First-principles data

Formula	Case	Theory	Remark	Result
(100) surface of Si$_{0.5}$Ge$_{0.5}$ with each dimer capped by OH at silicon and H at germanium, the groups alternating sides along the row	surface Si atom (bonded to O and Ge, and to F and Cl of the adsorbate; 0.5 Å above the adsorbate-free surface's top heavy atom) beside reacted ClF3 (split into Cl (on Si) and 3 × F (on Si)), coverage = 0.82/nm2	r2SCAN+rVV10	one random arrangement of the alloy; other products may be lower	interatomic distance between bonded Si and O atoms 1.65 Å; interatomic distance between bonded Si and Ge atoms 2.35 Å; interatomic distance of the Si-F bond (substrate to adsorbate) 1.59 Å; interatomic distance of the Si-Cl bond (substrate to adsorbate) 2.04 Å
Y/Cl co-substituted polar orthorhombic Hf$_{0.5}$Zr$_{0.5}$O$_{2}$, Y at 6.25% of the cation sublattice and Cl at 3.12% of the anion sublattice	zero pressure, one Hf$_{15}$Zr$_{15}$Y$_{2}$O$_{62}$Cl$_{2}$ SQS	r2SCAN	not checked against measurements	K$_{VRH}$ 192 GPa; modulus of rigidity (Hill average) 103 GPa
Ge(100)-(2×1)-Cl with Cl–Ge–Ge–Cl dimers, after uptake of 6.3 O per nm²	lateral cell area of 1.28 nm²	r2SCAN+rVV10	a rebuilt layer, which a real surface needn't reach	mean net Bader charge on added O coordinated to 2 Ge and lying more than 0.6 Å below at least one of them -1.28 e; avg. O-Ge bond length (added O bonded to 2 Ge, ≥1 of them over 0.6 Å above it) 1.780 Å
F-covered HfN(100) at a coverage of 29.4 F atoms/nm², starting from the clean surface	removal of one surface atom as HfF(g), lateral cell area of 0.81 nm²	RPBE//r2SCAN+rVV10	not checked against measurements; a rebuilt layer, which a real surface needn't reach; an upper bound; the slab may be too thin	ΔE$_{rem}$ (minimum over sites found, any ligands supplied by the surface) 10.75 eV